Computed values

formula  space group  case  functional  remark  result
Ni on free-standing 1L h-BN with a V_B under +4% biaxial strain (tensile)  -  -  HSE06+rVV10 on r2SCAN+rVV10 geometries  not checked against measurements; assumes that the spin changes freely; leaving the opening costs more  barrier to pass through the sheet from where it lands 0.16 eV
tetragonal polymorph of Hf0.5Zr0.5O2 (P42/nmc) with 3.12% of its cation sites taken by Gd and 3.12% by Ta  -  zero stress, one Hf15Zr15GdTaO64 special quasirandom structure (SQS)  r2SCAN  the same calculation in r2SCAN+rVV10 missed its lab check  energy relative to the polar Pca21 phase 49.6 meV per formula unit
ruthenium monoaluminide  Pm-3m, cubic  V_Ru–F complex, 2 Al and 2 Ru around F, counting Ru vacancy formation relative to pure Ru, F supplied by HF with loss of H2  r2SCAN+rVV10 on rescaled r2SCAN geometries  not checked against measurements  solution energy (without zero-point energy) 2.49 eV; solution energy (with zero-point energy from r2SCAN) 2.42 eV
alpha-aluminium oxide  -  tin substitutional on aluminum (Sn_Al), charge 0, spin 1/2, about C3 symmetry, nucleus: O with 4 Al at 1.82 to 2.00 Å, 4.21 Å from the atom with the most spin, mean of 3 alike  HSE06  this charge is never the stable one  principal ¹⁷O hyperfine value (smallest in size) -6.31 MHz; principal ¹⁷O hyperfine value (middle in size) -6.37 MHz; principal ¹⁷O hyperfine value (largest in size) -9.07 MHz; core-polarization part of the isotropic ¹⁷O hyperfine coupling 0.52 MHz
amorphous In-Ga-Zn oxide (In:Ga:Zn = 3:1:2)  -  Zn atom (bonded to 4 O; 4.00 Å from the defect) at an O vacancy holding one H (charge +1; as H on metal; the missing O was bonded to 1 In, 1 Ga and 2 Zn; nearest metals Zn at 2.0 Å, Zn at 2.0 Å, In at 2.5 Å, Ga at 2.9 Å and Ga at 3.2 Å)  r2SCAN  not checked against measurements; a learned potential made the glass; without the cell's charged background, about 0.2 eV higher per unit of positive charge; with the core hole its sign may differ  initial-state Zn 1s binding-energy shift (relative to its element's mean in the defect-free film) -0.13 eV; initial-state Zn 1s binding-energy shift (relative to the same atom without the defect) 0.07 eV
tetragonal lead titanium oxide  P4mm, tetragonal  phosphorus interstitial defect (P_i)  DD-RSH-CAM  a lower state may be missing; an unsure finite-size correction; this method missed its lab check  transition level above valence band (+5/+3) 1.67 eV; transition level below conduction band (+5/+3) 2.21 eV
Li2AgSn2  I41/amd, tetragonal  geometry optimized at the r²SCAN level  LAK + Boltzmann transport with a constant relaxation time  the same calculation in r2SCAN missed its lab check on Hall coefficients for a constant mean free path  ordinary weak-field Hall coefficient at 295 K (negative if electron-like) (field along a) 4.84 ×10⁻¹⁰ m³/C; ordinary weak-field Hall coefficient at 295 K (negative if electron-like) (field along c) 3.27 ×10⁻¹⁰ m³/C; ordinary weak-field Hall coefficient at 295 K (negative if electron-like) (averaged over directions) 4.32 ×10⁻¹⁰ m³/C
amorphous In-Ga-Zn-O (In:Ga:Zn = 5:1:6)  -  Zn atom (bonded to 5 O at 2.00 to 2.14 Å), melt-quench model no. 4, without defects  r2SCAN  such values missed their lab check; a learned potential made the glass  quadrupole coupling C_Q of ⁶⁷Zn -12.4 MHz; field-gradient asymmetry η 0.47